DFT results

Task: estimate the DFT-LDA result for Ba3ZrHf2O9 (#123).
Answer: calculated energy gap 3.32 eV